At the transition-state theory on RPBE//r2SCAN+rVV10 level, the reaction N-AlMe2* + H → N-AlMe* + CH4 (ligand's removal by a hydrogen atom; following N-H* + AlMe3 → N-AlMe2* + CH4; the grafted Al is bonded to one N and one NH2 of the surface) on AlN(10-10), with one NH2 on each top Al and one H on each top N (0.93 nm² cell) (remark: not checked against measurements) shows a decadic logarithm of the rate per available site in 1/s, from the gas phase over the barrier, at 1 Torr and 100 °C of -3.7, a decadic logarithm of the rate per available site in 1/s, from the gas phase over the barrier, at 1 Torr and 200 °C of -1.7, a decadic logarithm of the rate per available site in 1/s, from the gas phase over the barrier, at 1 Torr and 300 °C of -0.5 and a decadic logarithm of the rate per available site in 1/s, from the gas phase over the barrier, at 1 Torr and 400 °C of 0.4.
At the rev-vdW-DF2//r2SCAN+rVV10 level, initially clean monoclinic ZrO2(-111) with 1.5 O per nm² each replaced by 2 Br (1.33 nm² cell) shows a change in vacuum level on surface modification, aligned to the potential in the slab interior of 0.69 eV.
At the HSE06 level, the N_O defect in amorphous InGaZnO4 with a low mass density of 5.53 g cm⁻³ (at an O site originally bonded to Ga at 1.87 Å, In at 2.11 Å, In at 2.24 Å, In at 2.42 Å, Fermi level at the conduction band minimum, against ½N2 and ½O2) (remark: a learned potential made the glass; not checked against measurements, and a related check on crystals missed; one site in one model) shows a defect formation energy, q = -1 of 3.84 eV.
At the rev-vdW-DF2 level, the Mo(321) surface reaction step Al(CH3)3(s) + MoCl5(s) → Al(CH3)3Cl(s) + MoCl4(s), with (s) denoting an adsorbed surface species (remark: this method puts whole depositions too far uphill) shows a surface reaction energy ΔE, each adsorbate in its own cell of 0.16 eV.
At the rev-vdW-DF2//r2SCAN+rVV10 level, CF4 on α-cristobalite SiO2(101) with 4.9 single silanols per nm² (coverage 0.61 per nm², intact) (remark: the same calculation in r2SCAN+rVV10 missed its lab check) shows an E_slab+ads − E_slab − E_ads,free of -0.17 eV.
According to ωB97X-D3(BJ), gaseous MoCl2Br⁺ (triplet, cation of: bromodichloromolybdenum) has a Hirshfeld charge of the molybdenum atom of 0.80 e, a charge on each chlorine atom by Hirshfeld partitioning of 0.06 e, a Hirshfeld charge of the bromine atom of 0.08 e, an unpaired spin population on molybdenum from Hirshfeld analysis of 1.80, an integrated spin density on each Cl atom (Hirshfeld partitioning) of 0.02 and an unpaired spin population on bromine from Hirshfeld analysis of 0.16.
According to PBEsol, polar orthorhombic (Pca21) ZrO2 with uncompensated vacancies on 1.56% of the O sites ((001) film at -2% biaxial strain, Zr32O63 cell) (remark: not checked against measurements) has an εr^S (static, mean) of 24.7, a static dielectric constant normal to the film at fixed strain of 26.6, a mean electronic dielectric constant of 5.78, a low-frequency dielectric constant along [100], the long axis, at constant strain of 21.4, a static relative permittivity εr along the b axis at constant strain of 26.1 and a low-frequency dielectric constant along [001], the polar axis, at constant strain of 26.6.
At the r2SCAN level, H_i diffusion in trinickel silicide (Pm-3m) (at the highest saddle for diffusion in three dimensions, H next to 2 Ni and 1 Si) (remark: rough, from a coarse k-mesh) shows an Ω_rel of 3.6 Å3.
At the RPBE//r2SCAN+rVV10 level, the etch step (*Ge)(*GeH)GeF2 + F2(g) → (*Ge)GeF3 + *GeHF (F2 breaking the Ge-Ge chain bond; once the site has reacted with 1 HF) on hydrogen-terminated germanium (110) with one Ge-H bond per top-layer atom (1.36 nm² cell) (remark: not checked against measurements) shows a reaction energy from separated reactants to product of -4.83 eV and a ΔE_rxn (separated reactants → product, best site found) of -5.06 eV.
At the r2SCAN+rVV10//rev-vdW-DF2 level, Al(CH2CHCH2)(N(CH3)2)2(ad) on the (110) face of RhAl ending in a mixed Al–Rh layer (remark: the same calculation in rev-vdW-DF2 missed its lab check) shows a chemisorption or physisorption energy (negative if bound) of -3.49 eV and a formation energy relative to Al(s), CH4(g), NH3(g) and H2(g) of 4.08 eV.
At the harmonic transition-state theory on optB88-vdW//rev-vdW-DF2 level, NO* → N* + O* on Ru(0001) (remark: the same calculation in rev-vdW-DF2 missed its lab check on barriers) shows a log10 of the forward rate constant in s⁻¹ at 200 °C of 3.7, a log10 of the forward rate constant in s⁻¹ at 300 °C of 5.3, a log10 of the forward rate constant in s⁻¹ at 400 °C of 6.4 and a common logarithm of the rate constant of the back reaction in s⁻¹ per site, at 300 °C and unit coverages of -14.8.
According to r2SCAN-D4//PBE0-D3(BJ), the gas-phase reaction HfBr2 → HfBr + Br (remark: not checked against measurements; spin-orbit coupling is treated only roughly; the program warned about an electronic state) has a ΔH_diss(298 K) of the bond of 466.7 kJ mol⁻¹.